fluorinated wurtzite ZnO(10-10), with 11.9 F per nm², reaction Zn* + F* + C2H6(g) → Zn(C2H5)* + HF(g) at a top Zn atom (originally bonded to 4 F and 1 O), 1.34 nm² cell by ωB97M-V//r²SCAN+rVV10 (remark: not checked against measurements; the surface is metastable, as it has a lower form) → reaction energy for uptake of the ligand 1.62 eV